Calculated properties

[GGA-PBE] Cd3Zn3Se3TeS2 (Cm) (remark: doubtful: it includes the strain energy of another functional's geometry): E_mix (ref. CdZnSeTe and CdZnSeS, both R3m) = -1.365 meV/atom